Boltzmann equation in PET-MAD, on a structure that the potential relaxed and DFT didn't run on SrTh2N2F4 (#139), temperature: 300 finished: proportion of lattice thermal conductivity due to interband phonon tunnelling at 300 K (Boltzmann transport, machine-learned interatomic potential) = 7 %, relative weight of the four-phonon channel in the scattering of phonons that carry heat, from MLIP-based Boltzmann transport at 300 K = 7 %, phonon mean free path at 50% cumulative lattice thermal conductivity at 300 K (BTE, machine-learning potential) = 9.1 nm
r2SCAN run on scandium tantalum sulfide (ScTaS4) (#82) finished: heat of formation = -1.3 eV/atom
PBEsol, quasi-harmonic to first order run on In4Sb3Te (#215) finished: αL (directional mean, 300 K, PBEsol) = 1.5 ppm/K, mean linear CTE (300–1000 K, PBEsol) = 1.7 ppm/K, thermodynamic Gruneisen parameter γth from PBEsol at T = 300 K = 0.15, PBEsol thermal pressure coefficient at 300 K = 0.17 MPa/K
self-consistent phonons (a learned potential corrected by PBEsol, on DFT's structure as the potential relaxed it when warm) run on LiBiTe2 (R-3m), temperature: 300 finished: SCPH static-limit frequency of the lowest superlattice phonon at 300 K with a potential corrected to the PBEsol level = 17 cm⁻¹, lowest static phonon frequency among modes that double the unit cell at 300 K from SCPH using a potential corrected to PBEsol = 24 cm⁻¹, static SCPH frequency of the lowest Γ-point optical mode at 300 K with a PBEsol-corrected potential = 62 cm⁻¹, lowest static ω_opt(Γ) if that mode is polar (SCPH, 300 K, PBEsol-corrected potential) = 62 cm⁻¹, degree of anharmonicity σ at 300 K from SCPH, as relaxed with a machine-learning potential corrected to PBEsol = 0.34, V(300 K) from SCPH with a PBEsol-corrected MLIP = 29.20 Å^3/atom
HSE06 run on AlSb2S4Cl (#12) finished: theoretical energy band gap = 2.0 eV
r²SCAN+rVV10 run on La5As2O10(N3) (#12) finished: magnetic moment per atom = 0.0 μB per atom
PBE run on HfTiC2 (R-3m) finished: density ρ = 9.12 g cm⁻³, formation energy with respect to competing phases = 46 meV/atom, atomisation energy per atom = 7.68 eV/atom, total DOS at the Fermi energy = 0.14 per eV per atom
r2SCAN run on yttrium rhodium hydride (YRhH) (#123) finished: density ρ = 7.39 g cm⁻³, formation energy with respect to competing phases = 42 meV/atom, atomisation energy per atom = 4.71 eV/atom, total DOS at the Fermi energy = 0.39 per eV per atom
r2SCAN run on Li10Sc3TeBr17 (#1) finished: magnetic moment per atom = 0.0 μB per atom
r2SCAN run on scandium osmium telluride (Sc6OsTe2) (#189) finished: transport spin polarisation Pt (negative for minority spin) = 0.0 %, lowest Drude plasma frequency in any crystal direction = 1.56 eV, ωp (maximum over directions) = 2.01 eV, resistivity–mean free path product = 32.8 10⁻¹⁶ Ω m², ρλ along the best axis = 24.5 10⁻¹⁶ Ω m², ρλ figure of merit along the least favorable axis = 39.5 10⁻¹⁶ Ω m²
r2SCAN run on strontium scandium vanadium oxide (Sr2ScVO6) (#155) finished: average volume per atom = 12 Å^3/atom
r2SCAN run on nickel titanium sulfide (NiTi3S6) (#148) finished: magnetic moment per atom = 0.0 μB per atom
HSE06 run on HgCl2 (Pnma) finished: theoretical energy band gap = 4.2 eV [measured: band gap 4.4 eV]
HSE06 run on BN (R3m) finished: electronic dielectric constant = 3.16, lowest zone-center optical phonon frequency = 804 cm⁻¹, maximum zone-center phonon frequency with LO-TO splitting = 1637 cm⁻¹ [measured: BN (phase not stated): electronic permittivity 4.5 (optical dielectric constant)]
r2SCAN run on strontium rhodium phosphide (SrRh2P2) (#139) finished: transport spin polarisation Pt (negative for minority spin) = 0.0 %, lowest Drude plasma frequency in any crystal direction = 3.85 eV, ωp (maximum over directions) = 4.52 eV, resistivity–mean free path product = 13.8 10⁻¹⁶ Ω m², ρλ along the best axis = 12.4 10⁻¹⁶ Ω m², ρλ figure of merit along the least favorable axis = 18.0 10⁻¹⁶ Ω m²
an independent-particle absorption spectrum (r²SCAN, shifted to HSE06's gap) run on BaCuScSe3 (Cmcm) finished: independent-particle electronic dielectric constant = 7.20, static birefringence Δn (IPA) = 0.160, static refractive index in the independent-particle approximation = 2.68, polarization anisotropy of the absorption onset = 0.70 eV, theoretical energy of the absorption threshold above the fundamental gap = 0.70 eV
HSE06 run on lithium barium cadmium arsenide (Li2Ba4Cd3As6) (#63) finished: theoretical direct gap Eg^dir = 1.03 eV
r2SCAN run on Ga3AsS3 (#7) finished: average volume per atom = 23 Å^3/atom
r2SCAN run on calcium beryllium silicide (Ca2BeSi3) (#156) finished: density ρ = 2.41 g cm⁻³, formation energy with respect to competing phases = 74 meV/atom, atomisation energy per atom = 4.06 eV/atom, total DOS at the Fermi energy = 0.23 per eV per atom
strained cells' stresses (r²SCAN+rVV10) run on yttrium silver telluride (YAgTe2) (#164), temperature: 300, carriers: holes, doping: 19 finished: input longitudinal modulus for the AMSET calculation = 82 GPa
phonons alone in r²SCAN, at 300 K run on La-Cu-Ga compound LaCuGa3 (#107) finished: mean free path of conduction electrons at 300 K with the r2SCAN meta-GGA = 9.8 nm
r2SCAN run on thallium beryllium sulfide (Tl2Be3S4) (#21) finished: average volume per atom = 19 Å^3/atom
phonons alone in r²SCAN, at 300 K run on TiP-type HfAs (P63/mmc) finished: electron λ_mfp(300 K) = 8.0 nm
r2SCAN run on CsSi2P3 (P-4m2) finished: magnetic moment per atom = 0.0 μB per atom